DFT results

We ran rev-vdW-DF2 on CdI2-type HfS<sub>2</sub> and found that its elastic constant C33 is 40.48 GPa, its elastic constant C44 is 11.44 GPa and its Poisson's ratio (Hill average) is 0.213.

When tetragonal MgScZn [P4/nmm] is calculated with DFT-PBEsol, the elastic constant C33 is 87.09 GPa, the elastic constant C44 is 61.36 GPa, the Poisson's ratio (Hill average) is 0.217, the longitudinal speed of sound in a polycrystal is 5.402 km/s, the transverse speed of sound in a polycrystal is 3.248 km/s and the elastic Debye temperature is 398.1 K.

When CsNaGeF6 [P312] is calculated with DFT-PBEsol, the elastic constant C33 is 30.90 GPa, the elastic constant C44 is 11.55 GPa, the Poisson's ratio (Hill average) is 0.331, the longitudinal speed of sound in a polycrystal is 3.241 km/s, the transverse speed of sound in a polycrystal is 1.629 km/s and the elastic Debye temperature is 204.3 K.

We ran DFT-PBEsol on tetragonal ScPt<sub>5</sub>As [P4/mmm] (same cell size and shape as YPt<sub>5</sub>As) and found that its elastic constant C33 is 235.2 GPa, its elastic constant C44 is 65.75 GPa, its Poisson's ratio (Hill average) is 0.327, its longitudinal speed of sound in a polycrystal is 4.061 km/s, its transverse speed of sound in a polycrystal is 2.060 km/s and its elastic Debye temperature is 269.1 K.